First-principles data

Task: estimate the HSE06 on r2SCAN geometries result for an In atom (neighbours O at 2.06, 2.06 and 2.17 Å; H at 1.85 and 1.94 Å; nearest metal In at 3.25 Å; 1.75 Å from the defect) at an O vacancy holding two H (charge 0; as two H on metals; the missing O was bonded to 3 In; nearest metals In at 1.8 Å, In at 2.3 Å, In at 2.4 Å, In at 3.1 Å and In at 3.3 Å) in amorphous In-Zn oxide (In:Zn = 5:1) (remark: such values missed their lab check, which had only other elements; a learned potential made the glass).
Answer: indium-115 quadrupolar coupling C_Q 191 MHz and quadrupolar asymmetry parameter ηQ 0.61

Q: What does LAK on r2SCAN geometries give for an In atom (bonded to 5 O; to 6 O without the defect; 2.56 Å from the defect) at an O vacancy holding one H (charge +1; as H on metal; the missing O was bonded to 4 In; nearest metals In at 2.3 Å, In at 2.4 Å, In at 2.5 Å, In at 2.6 Å and In at 3.5 Å) in amorphous-phase In2O3 (remark: such values missed their lab check, which had only other elements; a learned potential made the glass)?
A: The indium-115 quadrupolar coupling C_Q is -288 MHz.

Task: estimate the LAK on r2SCAN geometries result for an In atom (bonded to 6 O; 3.16 Å from the defect) at interstitial H (charge -1; as H on metal; nearest metals In at 1.9 Å, In at 1.9 Å, Ga at 2.6 Å, In at 3.2 Å and Ga at 3.3 Å) in amorphous In-Ga oxide (In:Ga = 2:1) (remark: such values missed their lab check, which had only other elements; a learned potential made the glass; usually not the lowest form at this charge; includes a lasting rearrangement of the glass).
Answer: indium-115 quadrupolar coupling C_Q 135 MHz

Task: estimate the r2SCAN meta-GGA result for an In atom (bonded to 6 O; 3.64 Å from the defect) at interstitial H (charge -1; as H on metal; nearest metals In at 1.8 Å, Ga at 2.9 Å, Ga at 3.0 Å, Ga at 3.2 Å and Ga at 3.3 Å) in amorphous In-Ga-O with In:Ga = 1:1 (remark: such values missed their lab check, which had only other elements; a learned potential made the glass; usually not the lowest form at this charge).
Answer: indium-115 quadrupolar coupling C_Q 181 MHz and quadrupolar asymmetry parameter ηQ 0.81